Crystal, Symmetry, System, Theory, Remark, "Change in the relaxed work of separation per N atom (its segregation energy from the crystal to the new surface, negative if it embrittles) [eV]", Relative change in the relaxed work of separation (from the pure crystal's) [%], Relaxed work of separation (both faces together) [J/m²]
Ru (elemental ruthenium), P6_3/mmc, "(0001) cleavage through a layer of interstitial N, Γ_N = 3.95 nm⁻² (1 per 4 primitive 2D cells), cell charge q = 0, cleaved between atomic planes spaced by 2.13 Å", PBEsol on rescaled r2SCAN geometries, not checked against measurements, -2.92, -30.4, 4.26